Computed values

| Formula | Space group | System | Method | Result |
|---|---|---|---|---|
| dolomite calcium magnesium carbonate | R-3, No. 148 | La_Ca | r2SCAN with HSE06 band edges | E(+1/0) - E_VBM 5.57 eV; E_CBM - E(+1/0) 1.64 eV; E(0/-1) - E_VBM 5.61 eV; E_CBM - E(0/-1) 1.60 eV |
| barium tetragermanate-type BaSi4O9 | P321, No. 150 | C_O, on the 6g position, fractional coordinates 0.26, 0.74, 0.68 | r2SCAN with HSE06 band edges | E(+2/+1) - E_VBM 2.25 eV; E_CBM - E(+2/+1) 4.20 eV; E(-1/-2) - E_VBM 4.76 eV; E_CBM - E(-1/-2) 1.69 eV |